When HfPbSiO5 (space group C2/c) is calculated with M11, the calculated VBM–CBM gap is 9.96 eV.